Computed values

We ran r2SCAN on r2SCAN+rVV10 geometries on a surface O atom (bonded to Si, and to Hf of the adsorbate; 0.3 Å below the adsorbate-free surface's top heavy atom) beside the adsorbed product of the step O-H* + HfI4 → O-HfI3* + HI on OH-terminated α-cristobalite SiO<sub>2</sub>(101) bearing 4.9 single Si–OH groups per square nanometer (surface coverage 0.61 nm⁻²) (remark: the product may have lower forms) and found that its Bader charge of O (ground state) is -1.42 e and its Bader charge of O (with the core hole, counting its charge) is -0.83 e.

We ran DFT (r2SCAN) on the (V<sub>O</sub>–Ga<sub>Hf</sub>) defect complex in ordered Hf<sub>0.5</sub>Zr<sub>0.5</sub>O<sub>2</sub> in Pc (+1 charge state, polar o-phase, Hf and Zr ordered on alternate (001) planes, O site with O–Hf = 2.04–2.14 Å (×2) and O–Zr = 2.17 Å (×1)) and found that its Bader charge of O (one atom 3.1 Å from the defect's centre) is -1.31 e, its Bader charge of Hf (one atom 3.1 Å from the defect's centre) is 2.61 e, its Bader charge of O (one atom 3.2 Å from the defect's centre) is -1.37 e, its Bader charge of O (mean over 2 atoms 3.4 Å from the defect's centre) is -1.34 e, its Bader charge of O (one atom 3.5 Å from the defect's centre) is -1.36 e and its Bader charge of Zr (mean over 2 atoms 3.7 Å from the defect's centre) is 2.69 e.

When a surface O atom (bonded to 3 Ru, and to Hf of the adsorbate; 0.2 Å above the adsorbate-free surface's top heavy atom) beside reacted HfCp2Me2 (split into C11H13Hf (on O) and CH3 (on Ru)) on (2×2)-O/Ru(0001) (0.25 ML, hcp hollow) (surface coverage 0.99 nm⁻²) is calculated with r2SCAN on r2SCAN+rVV10 geometries (remark: other products may be lower), the Bader charge of O (ground state) is -1.10 e and the Bader charge of O (with the core hole, counting its charge) is -0.77 e.

We ran DFT (r2SCAN) on an added O atom (bonded to 5 Ti at 2.07 to 2.26 Å; in the electrode's outer plane) at O on N's site (in the electrode's outer plane) in a stack of TiN(001)/a-HfO<sub>2</sub>/TiN(001) stack with 5.2 extra O atoms per nm² (remark: one small model of the interface; the stack has a lower, rebuilt form) and found that its Bader charge of O (ground state) is -1.39 e.

When a surface O atom (bonded to H and 2 Hf; donating an H bond to O; 2.6 Å below the surface's top heavy atom) of amorphous HfO2 with 6.7 OH per nm² is calculated with r2SCAN on r2SCAN+rVV10 geometries (remark: one small patch, and a learned potential made the glass), the Bader charge of O (ground state) is -1.34 e and the Bader charge of O (with the core hole, counting its charge) is -0.81 e.

We ran r2SCAN on r2SCAN+rVV10 geometries on a surface O atom (bonded to H and Al, and to W of the adsorbate; donating 2 H bonds to O; 0.3 Å above the adsorbate-free surface's top heavy atom) beside intact adsorbed WOF4 on hydroxylated α-Al2O3(0001), with 15.3 bridging OH per nm² (coverage 0.73 per nm²) and found that its Bader charge of O (ground state) is -1.45 e and its Bader charge of O (with the core hole, counting its charge) is -0.94 e.

When an O atom (bonded to C, and to Al of the surface) of intact adsorbed acetic acid on bare AlN(10-10) surface (surface coverage 1.08 nm⁻²) is calculated with r2SCAN on r2SCAN+rVV10 geometries (remark: at best metastable, as a reacted form is lower), the Bader charge of O (ground state) is -1.34 e, the Bader charge of O (with the core hole, counting its charge) is -0.76 e and the adsorbate's gain of Bader electrons with the core hole (which overstates the charge transfer) is 0.29.

We ran r2SCAN on r2SCAN+rVV10 geometries on a surface O atom (bonded to 3 Mo, and to Ta of the adsorbate; 0.3 Å above the adsorbate-free surface's top heavy atom) beside intact adsorbed TaCl5 on Mo(110), with half a layer of O in threefold hollows (2×1) (coverage 0.89 per nm²) (remark: at best metastable, as a reacted form is lower) and found that its Bader charge of O (ground state) is -1.21 e and its Bader charge of O (with the core hole, counting its charge) is -0.80 e.

When a surface O atom (bonded to 6 Mg; 2.2 Å below the surface's top heavy atom; one of 12 alike) of fluorinated MgO(111), with 13.1 bridging F per nm² is calculated with r2SCAN on r2SCAN+rVV10 geometries, the Bader charge of O (ground state) is -1.66 e and the Bader charge of O (with the core hole, counting its charge) is -0.93 e.

When an O atom (in C5MoO5; bonded to C; O-C 1.14 Å; one of 2 alike) of the adsorbed product of the step Mo(CO)6 → Mo(CO)5* + CO* on bare (111)-oriented platinum surface (surface coverage 0.94 nm⁻²) is calculated with r2SCAN on r2SCAN+rVV10 geometries (remark: the program warned about the relaxation's electronic state; the product may have lower forms), the Bader charge of O (ground state) is -1.12 e, the Bader charge of O (with the core hole, counting its charge) is -0.72 e, the adsorbate's gain of Bader electrons with the core hole (which overstates the charge transfer) is 0.85 and the range of the initial-state O 1s shifts over the like atoms (highest less lowest) is 0.47 eV.

We ran r2SCAN on r2SCAN+rVV10 geometries on an O atom (bonded to C, and to Cu of the surface) of intact adsorbed acetone on bare Cu(111) (coverage 1.14 per nm²) and found that its Bader charge of O (ground state) is -1.19 e, its Bader charge of O (with the core hole, counting its charge) is -0.76 e and its adsorbate's gain of Bader electrons with the core hole (which overstates the charge transfer) is 0.79.

When the C<sub>O</sub> defect in rutile SnO<sub>2</sub> (defect charge of +4) is calculated with DFT (r2SCAN) (remark: metastable, as the same atoms form a lower defect; a lower, rearranged state exists), the Bader charge of O (one atom 1.6 Å from the defect's centre) is -1.21 e, the Bader charge of O (one atom 2.0 Å from the defect's centre) is -1.20 e, the Bader charge of Sn (one atom 2.0 Å from the defect's centre) is 2.37 e, the Bader charge of O (one atom 2.1 Å from the defect's centre) is -1.21 e, the Bader charge of Sn (one atom 2.5 Å from the defect's centre) is 2.50 e and the Bader charge of O (mean over 3 atoms 2.8 Å from the defect's centre) is -1.26 e.